formula; symmetry; case; method; remark; result; expt.
YRu₂GaC; Cmcm; -; GGA-PBEsol; -; "unit-cell edge length a 3.875 Å; lattice parameter b 10.94 Å; c 7.230 Å; mass density 8.074 g/cm^3; mean NN distance 2.144 Å"; -
VTe₃; P2₁/m; -; rev-vdW-DF2; -; "DOS within ~0.2 eV of EF 0.563 states/eV per atom; DOS spin polarization near EF 27.67 %; largest atomic spin magnetic moment 0.593 Bohr magnetons"; -
M-type LuTaO4; C2/c; +2% biaxial strain in the (100) plane; HSE; -; theoretical E_gap 5.70 eV; -
ErAgIn; P-62m; -; MACE-MPA-0 (machine-learned potential); without LO-TO splitting; ω_max(Γ) 145 cm⁻¹; -
rock-salt ZnTe; -; -; GGA-PBEsol; -; "DOS within ~0.2 eV of EF 0.503 states/eV per atom; Fermi-surface average of vF 6.766 10⁵ m/s; GH 23.62 GPa; Young's modulus E in the Hill approximation 63.24 GPa; elastic stiffness constant C11 111.7 GPa; elastic stiffness constant C12 42.09 GPa"; ZnTe (F-43m): shear modulus = 23.5 GPa, Young's modulus = 61.1 GPa
Zr₂MnIr₂RhAl₂; P4̄m2; -; LDA; -; DOS within ~0.2 eV of EF 0.293 states/eV per atom; -
Ba₂GaNbO₆; P4/mmm; under uniaxial strain of -0.8% in the [100] direction; r²SCAN+D3(BJ)-ATM; doubtful; harmonic mean of the directional hole effective masses 1.452 m_0; -
FeSnPb; Ima2; spins alternating (100) planes; GGA-PBEsol; -; "DOS within ~0.4 eV of EF 1.122 states/eV per atom; largest atomic spin magnetic moment 1.489 Bohr magnetons; relative energy vs. the run started from ferromagnetic order 225.0 meV per Fe atom"; -
Pb₂PdO₃; Immm; -; vdW-DF-cx; doubtful: it includes the strain energy of another functional's geometry; formation energy from the elements -0.93 eV atom⁻¹; -
ordered Ta₀.₆₂₅Nb₀.₃₇₅; Im3̄m; -; HSE; -; lowest q = 0 optical phonon frequency ν_opt (minus sign if imaginary) 98.68 cm⁻¹; -
AuZn₅; P6̄2m; -; GGA-PBEsol; -; "optical reflectivity at a wavelength of 589 nm 72.20 %; n(589 nm) 3.428; optical constant k at λ = 589 nm 5.451; optical constant k at λ = 193 nm 1.852"; -
PbBeZn₂Se₄; P3m1; -; HSE; -; formation energy from the elements -0.67 eV atom⁻¹; -
SrTlO₆Br; P312; lattice fixed to that of SrTlO₆I; r²SCAN; -; electron effective mass 0.46 m_0; -
CuGaSiTe₄; I4̄; lattice fixed to that of CuInSiTe₄; r²SCAN; -; "harmonic mean of the directional hole effective masses 0.429 m_0; GH 19.09 GPa; Young's modulus E in the Hill approximation 45.48 GPa; elastic stiffness constant C11 43.52 GPa; elastic stiffness constant C12 8.85 GPa"; -
SrLu2HfO6; R-3; -; r²SCAN; -; electron effective mass 0.46 m_0; -
CrAsS₂; C2/m; -; HSE; -; total magnetic moment per atom 0.00 μ_B/atom; -